DFT results

Compound & Space group & Case & Functional & Remark & Result \\
\hline
the 180° domain wall on (10-10) in wurtzite Ga0.954B0.046N & - & the zigzag inversion boundary IDB*, one random arrangement of 216 sites & r²SCAN+rVV10 & - & mean Ga bond length inside a domain 1.942 Å; mean B bond length inside a domain 1.653 Å; average gallium bond length at the domain wall 1.936 Å; average boron bond length at the domain wall 1.645 Å \\
aniline adsorbed on fluorinated anatase TiO2(101), with 5.2 terminal F and 5.2 bridging F per nm² & - & non-dissociative adsorption, θ = 0.86 nm⁻² & r²SCAN+rVV10 & not checked against measurements; the gap nearly closes, so it's sensitive to the cell and method & binding energy to the surface (negative if bound) -0.97 eV \\
Si(111), with one H on each top Si atom, then modified (added HCl: 5.2 per nm²) & - & recoil ejection of SiCl3 from the surface, kick along the outward normal to the group SiCl3 as a whole, which has 1 Si-Si bond to the surface and whose Si lies 1.72 Å below the highest atom, 1.15 nm² cell at 0 K, one trajectory after a recoil of 6.102 eV & r²SCAN molecular dynamics & - & out-of-plane translational kinetic energy of the SiCl$_3$ group at time 18.39 fs 5.69 eV; out-of-plane translational kinetic energy of the SiCl$_3$ group at time 35.99 fs 4.91 eV; out-of-plane translational kinetic energy of the SiCl$_3$ group at time 55.79 fs 3.99 eV; out-of-plane translational kinetic energy of the SiCl$_3$ group at time 77.79 fs 3.03 eV; out-of-plane translational kinetic energy of the SiCl$_3$ group at time 104.19 fs 2.06 eV; out-of-plane translational kinetic energy of the SiCl$_3$ group at time 137.19 fs 1.14 eV \\
amorphous In-Ga-Zn oxide (In:Ga:Zn = 1:1:2) & - & O atom (bonded to 2 In and 2 Zn; 2.69 Å from the defect) at interstitial H (charge +1; as a hydroxyl; nearest metals Ga at 2.4 Å, Zn at 2.5 Å, Zn at 2.6 Å, Zn at 2.8 Å and Ga at 2.9 Å) & r2SCAN & not checked against measurements; a learned potential made the glass; without the cell's charged background, about 0.2 eV higher per unit of positive charge; with the core hole its sign may differ & initial-state chemical shift of the O 1s binding energy from its mean in the defect-free film 0.30 eV; change in the atom's initial-state O 1s binding energy on introducing the defect 0.05 eV \\
amorphous GaZnO_x (Ga/Zn = 1/1) & - & O atom (bonded to 2 Ga and 1 Zn; 2.69 Å from the defect) at an O vacancy holding one H (charge -1; as H on metal; the missing O was bonded to 2 Ga and 2 Zn; nearest metals Ga at 1.5 Å, Ga at 1.6 Å, Zn at 1.9 Å, Zn at 2.4 Å and Zn at 2.9 Å) & r2SCAN & such values missed their lab check; a learned potential made the glass; metals trap two of the electrons, and in HSE06 such forms are almost never as stable as charge +1 & nuclear quadrupole coupling constant C_Q of ¹⁷O 4.85 MHz; η$_Q$ 0.73 \\
gas-phase reaction TiCp2Me2 + H2O → TiCpMe2(OH) + CpH & - & - & ωB97M(2)//PBE0-D3(BJ) & not checked against measurements & heat of reaction at 298 K (ΔH, negative if exothermic) 27.3 kJ mol⁻¹ \\
a-Ga$_2$O$_3$ & - & O atom (bonded to 3 Ga; 2.73 Å from the defect) at an O vacancy holding one H (charge -1; as H on metal; the missing O was bonded to 4 Ga; nearest metals Ga at 1.2 Å, Ga at 1.5 Å, Ga at 3.2 Å, Ga at 3.4 Å and Ga at 3.4 Å) & HSE06 on r²SCAN geometries & such values missed their lab check; a learned potential made the glass; metals trap two of the electrons, and in HSE06 such forms are almost never as stable as charge +1 & nuclear quadrupole coupling constant C_Q of ¹⁷O 7.04 MHz \\
WAlB & Cmcm & - & PBEsol + Boltzmann transport & the same calculation in r2SCAN missed its lab check & electron mean free path λ along a at 295 K, from the ρλ product and the phonon-limited resistivity 11.8 nm; electron mean free path λ along b at 295 K, from the ρλ product and the phonon-limited resistivity 9.34 nm; phonon-limited electron mean free path at 295 K along the c axis, calculated as ρλ divided by the phonon-limited resistivity 11.5 nm; electron mean free path along [100], weighted by contribution to the current, at 295 K 13.6 nm; electron mean free path along [010], weighted by contribution to the current, at 295 K 10.4 nm; electron mean free path along [001], weighted by contribution to the current, at 295 K 13.4 nm \\
the reaction CHC* → C2* + H* on Mo/N-terminated β-Mo2N(001) & - & - & rev-vdW-DF2 & not checked against measurements & reaction energy for separately adsorbed reactants and products 0.12 eV \\
H$_3$O⁺-assisted cleavage of the Y–O bond by HF in water for the YF$_2$(H$_2$O)-OY(OH)$_2$(H$_2$O) cluster model of Y$_2$O$_3$ & - & with 3 extra waters treated explicitly, 1 mol L⁻¹ preassembled etchant, metal first coordinates the incoming group & ωB97M-V/SMD//B3LYP-D4 & this method missed its lab check; includes the metal's uptake of water; the metal may hold too few waters; forms with a further bridge, which can be much lower, were left out & ΔE$_{elec}$ of the reactant complex vs. separated reactants -259.0 kJ mol⁻¹; relative electronic energy of TS1 (Y–F bond forming, separated reactants = 0) -246.9 kJ mol⁻¹; electronic energy of the intermediate (bond intact, new non-water ligand on the metal) relative to separated reactants -297.0 kJ mol⁻¹; electronic energy of the second saddle point (Y-O breaking) relative to the separated-reactant asymptote -258.0 kJ mol⁻¹; relative electronic energy of the product complex (separated reactants set to zero) -259.5 kJ mol⁻¹ \\
dissociative electron ionisation of an isolated InHCl molecule into InH⁺, atomic chlorine and 2 outgoing electrons & - & - & ωB97M-V//ωB97X-D3(BJ) & not checked against measurements & 0 K thermochemical threshold energy 10.74 eV \\
Si(CH$_3$)$_3$(N(C(CH$_3$)(NCH$_3$))(CH$_3$)) on Ru(0001) & - & - & detailed balance with unit sticking on optB88-vdW//rev-vdW-DF2 & the same calculation in rev-vdW-DF2 missed its lab check on binding energies & log10 k$_{des}$(200 °C) in s⁻¹ -0.1; log10 k$_{des}$(300 °C) in s⁻¹ 3.7; log10 k$_{des}$(400 °C) in s⁻¹ 6.4 \\